Simulation summary

At the r2SCAN with HSE06 band edges level, Al3Lu on amorphous Al2O3 (remark: a learned potential made the glass; doubtful) shows a hole Schottky barrier of 4.78 eV.